DFT results

| formula | case | functional | remark | normal kinetic energy of H$_{2}$O at 13.3 fs [eV] | normal kinetic energy of H$_{2}$O at 31.3 fs [eV] | normal kinetic energy of H$_{2}$O at 56.8 fs [eV] | normal kinetic energy of H$_{2}$O at 86.8 fs [eV] | normal kinetic energy of H$_{2}$O at 122.8 fs [eV] | normal kinetic energy of H$_{2}$O at 161.8 fs [eV] |
|---|---|---|---|---|---|---|---|---|---|
| amorphous Al$_{2}$O$_{3}$ bearing OH, in a rearranged configuration | recoil ejection of H2O from the surface, one run with H$_{2}$O recoiling as a unit at an initial 1.923 eV along the outward normal, bound to the surface by 1 O–Al bond, its O starting 1.98 Å below the uppermost atom, 1.11 nm² supercell at 0 K | r²SCAN molecular dynamics | may be off, as the trajectory didn't conserve energy well; a learned potential made the glass | 1.10 | 0.42 | 0.30 | 0.22 | 0.16 | 0.13 |